First-principles data

Formula & Symmetry & System & Method & Remark & Isotropic hf interaction constant a of ⁶⁹Ga [MHz] & Anisotropic part (A∥ − a_iso)/2 of the ⁶⁹Ga hyperfine interaction [MHz] \\
\hline
β-gallium oxide & C2/m & Sn on the Ga site adjacent to an O self-interstitial, charge 0, spin 1/2, on the Ga site with 6 O at a mean 2.00 Å, about C1 symmetry, nucleus: Ga with 6 O at 1.86 to 2.20 Å, 3.37 Å from the atom with the most spin & hybrid DFT (HSE06) & this charge is never the stable one; the isotropic part lacks core polarization & -27.5 & 0.65 \\
hexagonal gallium nitride & - & Mg on the Ga site adjacent to Mn on the Ga site, charge -1, spin 2, about Cs symmetry, nucleus: Ga with 4 N at 1.92 to 1.95 Å, 3.21 Å from the atom with the most spin, mean of 2 alike & PBEsol on HSE06 geometries & the isotropic part lacks core polarization & 17.6 & 1.01 \\
zinc-blende gallium arsenide & F-43m & interstitial W, charge +3, spin 3/2, about Td symmetry, nucleus: Ga with 4 As at 2.44 to 2.47 Å, 6.23 Å from the atom with the most spin, mean of 12 alike & PBEsol on HSE06 geometries & the isotropic part lacks core polarization & 2.29 & 0.21 \\